Simulation summary

Formula; Space group; Case; Functional; Remark; ΔΦ relative to the clean surface [eV]
Cu; Fm-3m; adsorbed atomic H on the (100) surface, unreconstructed, with the step along [011], on the vicinal (9 -1 1) surface with terraces 11.4 Å wide, one H per 7.6 Å of step, with H at the step, bonded to 1 Cu of the step's edge and 2 Cu of the step's foot; PBEsol; converged only to about 0.04 eV; 0.03
molybdenum (Mo); Im-3m; aluminum as a solute on the (110) face, unreconstructed, with the step along [1-11], on the vicinal (5 4 -1) surface with terraces 11.5 Å wide, one Al per 8.1 Å of step, with Al as an adatom on the terrace; PBEsol; converged only to about 0.04 eV; -0.18
Ni; Fm-3m; solute Cd on the (100) surface, unreconstructed, with the step along [011], on the vicinal (9 -1 1) surface with terraces 11.0 Å wide, one Cd per 7.3 Å of step, with Cd attached to the step as an adatom; PBEsol; converged only to about 0.04 eV; -0.31
ruthenium (Ru); P63/mmc; O adatom on the (0001) surface, unreconstructed, with the B step (close-packed, with a triangular microfacet), on the vicinal (01-19) surface with terraces 10.5 Å wide on average, between A and B steps in turn, one O per 8.1 Å of step, with O in the terrace's middle, in an hcp hollow, bonded to 3 Ru of the terrace; PBEsol; converged only to about 0.04 eV; 0.03
palladium (Pd); Fm-3m; indium as a solute on the (111) face, unreconstructed, with the A step (close-packed, with a square microfacet), on the vicinal (557) surface with terraces 13.4 Å wide, one In per 8.2 Å of step, with In in place of a step-edge Pd atom; PBEsol; converged only to about 0.04 eV; -0.10
silver (Ag); Fm-3m; S adatom on the (111) surface, unreconstructed, with the B step (close-packed, with a triangular microfacet), on the vicinal (332) surface with terraces 13.2 Å wide, one S per 8.6 Å of step, with S at the step, in an fcc hollow, bonded to 2 Ag of the step's edge and 1 Ag of the terrace; PBEsol; converged only to about 0.04 eV; 0.45
Pt; Fm-3m; adsorbed atomic S on the (111) surface, unreconstructed, with the A step (close-packed, with a square microfacet), on the vicinal (557) surface with terraces 13.6 Å wide, one S per 8.3 Å of step, with S in the terrace's middle, in an fcc hollow, bonded to 3 Pt of the terrace; PBEsol; converged only to about 0.04 eV; -0.16
rhodium (Rh); Fm-3m; O adatom on the (111) surface, unreconstructed, with the B step (close-packed, with a triangular microfacet), on the vicinal (332) surface with terraces 12.3 Å wide, one O per 8.0 Å of step, with O at the step, in an fcc hollow, bonded to 2 Rh of the step's edge and 1 Rh of the terrace; PBEsol; converged only to about 0.04 eV; 0.26
W; Im-3m; solute Cu on the (110) surface, unreconstructed, with the step along [1-11], on the vicinal (5 4 -1) surface with terraces 11.6 Å wide, one Cu per 8.2 Å of step, with Cu in place of a top-layer W atom in the terrace's middle; PBEsol; converged only to about 0.04 eV; -0.01